HSE06 predicts that ordered Sb₂Se₀.₅Te₂.₅ (Imm2) (under an applied pressure of 4.5 GPa) has a density of states within about 0.2 eV of the Fermi level of 0.523 states/eV per atom.